- cubic Ni1 Pt1 (Pm3̄m, No. 221), at the lattice parameters of NiAl: HSE06 calculated band gap 0.00 eV [observed: unstrained Pt0.5Ni0.5 (alloy, disordered fcc, Fm-3m): band gap = 0 eV (a metal, no gap)]